Calculated properties

1. Hf3N4 [Fd-3m]: HSE computed band gap 1.93 eV [experimental value: Hf3N4 (cubic Th3P4 type, I-43d): band gap = 1.8 eV (nearly direct; spectroscopy combined with theory, soft X-ray spectroscopy)]
2. Cd5H2O6 [P-3m1]: HSE computed band gap 1.38 eV
3. Ba4Cu5FeO14Y2 [Cmmm]: HSE computed band gap 0.09 eV
4. Ca4PuTe5 [I4/mmm]: HSE computed band gap 0.00 eV
5. IrMgScSn [F-43m]: HSE computed band gap 1.05 eV
6. Rh3VS4 [P-43m]: HSE computed band gap 0.00 eV
7. AgCrIO6 [P-31c]: r²SCAN computed band gap 0.00 eV
8. CoO6PtTa [P42nm]: HSE computed band gap 2.65 eV
9. C16H13FN2O2 [P-1]: HSE computed band gap 3.47 eV
10. N3PSi [Cc]: HSE computed band gap 5.40 eV
11. Mn3O8Ti [P63mc]: HSE computed band gap 3.34 eV
12. AtO6RbSr2 [R-3]: r²SCAN computed band gap 1.85 eV
13. PdS3SrZr [P21/m]: HSE computed band gap 0.00 eV
14. whewellite (CaC2O4·H2O): HSE computed band gap 5.32 eV
15. Ir7Sn6Ti4 [Im-3m]: r²SCAN computed band gap 0.00 eV
16. K2O12P4Yb [I-4]: HSE computed band gap 2.46 eV
17. Ga2LaRhRu [I-4m2]: r²SCAN computed band gap 0.00 eV
18. Mo4Na6O18U [P-1]: HSE computed band gap 4.26 eV
19. Ba2BiIr3O12 [C2/m]: HSE computed band gap 0.00 eV
20. O4TiV [I41md]: HSE computed band gap 2.23 eV
21. K2O21V8 [C2/m]: r²SCAN computed band gap 1.37 eV
22. FK3Te [Pm-3m]: HSE computed band gap 3.48 eV
23. MgScInI6 [P312]: HSE computed band gap 2.33 eV
24. TbAl3Cl12 [P3112]: HSE (remark: 4f levels left out) computed band gap 5.65 eV